Calculated properties

r2SCAN+rVV10 gives the etch step (*O)2(*SiH)SiH + H(g) → (*O)(*SiH)SiH• + *OH (H• breaking the Si-O back bond, from the O side; O inserted in two of its back bonds) on H-terminated Si(100)-(2×1) (one H per dimer atom) (in-plane cell area of 1.18 nm²) a zero-point energy difference, product minus isolated reactants of 0.23 eV.

r2SCAN+rVV10 predicts that the reaction I* + H* → HI(g) (recombinative desorption) at neighbouring atoms of two dimers in one row (Ge-I and Ge-H) on Si(001)-(2×1):H surface, apart from the reacting sites (surface supercell of 2.36 nm²) has a ΔZPE of reaction (to separated products) of -0.08 eV.

r2SCAN+rVV10 predicts that the etch step (*Ge)2(*GeH)GeH + H(g) → (*Ge)2GeH2 + *GeH• (H• breaking the Ge-Ge dimer bond) on H-terminated Ge(100)-(2×1) (one H per dimer atom) (in-plane cell area of 1.28 nm²) has a zero-point energy difference, product minus isolated reactants of 0.17 eV.

r2SCAN+rVV10 gives the reaction SiF4(g) → SiF3* + F* (dissociative adsorption; SiF3 goes to the C atom and F to the Si atom) at an atom of a step's edge and a top atom bonded to it (bare Si and bare C) on otherwise H-covered 4H-SiC(000-1) with bilayer steps (2.62 nm² cell) a zero-point vibrational contribution to the energy of reaction, with the separated reactants as the zero of energy and the product as the final state of 0.05 eV.

r2SCAN+rVV10 predicts that the ligand transfer F* + AlCl(CH3)2 → CH3* + AlFCl(CH3), which hands CH3 to a top Hf atom (originally bonded to 5 F and 3 O; already with 2 CH3 in place of as many F) on fluorinated monoclinic HfO2(-111), with 18.3 F per nm² (1.31 nm² cell) (remark: a surface atom is also pulled from its site; the starting surface has a lower form; the surface is metastable, as it has a lower form) has a zero-point correction to ΔE_r, non-interacting reactants to non-interacting products of -0.02 eV.

r2SCAN+rVV10 gives the etch step (*O)SiF3 + CHF3(g) → *OCHF2 + SiF4(g) (CHF3 breaking the last Si-O back bond; once the site has reacted with 1 HF) on α-quartz SiO2(0001) slab at a geminal hydroxyl coverage of 9.7 OH/nm² (in-plane cell area of 1.44 nm²) a ZPVE term in ΔE_r (sep. reactants → sep. products) of 0.00 eV.

r2SCAN+rVV10 predicts that the etch step *AlF3 + HF(g) → *AlF3-F + H (on 1 O) (HF splitting its H-F bond) on fluorinated α-Al2O3(1-102), with 8.2 terminal F and 8.2 bridging F per nm² (in-plane cell area of 1.22 nm²) (remark: a surface atom is also pulled from its site; other bonds change too; the product isn't quite the equation's; the surface is metastable, as it has a lower form) has a zero-point energy difference, product minus isolated reactants of 0.12 eV.

r2SCAN+rVV10 predicts that the etch step (*N)3SiF + F2(g) → (*N)2SiF2 + *NF (F2 breaking the Si-N back bond) on amorphous Si3N4 surface bearing 4.3 fluorine atoms and 4.3 NH groups per square nanometer (1.16 nm² slab cell, reaction at the Si with starting bonds of 1.58 Å to F and 1.73, 1.77 and 1.80 Å to N, of which the 1.80 Å one is cleaved) (remark: its edge-sharing tetrahedra may be unusually reactive; one patch of a glass that a learned potential made; one site of one small amorphous model; the surface is metastable, as it has a lower form) has a zero-point energy difference, product minus isolated reactants of 0.07 eV.

r2SCAN+rVV10 gives the etch step *TiBr + HBr(g) → *TiBr-Br + H (on 1 O) (HBr splitting its H-Br bond; once the site has reacted with 1 HBr) on bare rutile TiO2(110) (1.15 nm² cell) (remark: other bonds change too; sensitive to the slab's thickness; the product isn't quite the equation's) a difference in zero-point vibrational energy between the product and the separated reactants of 0.18 eV.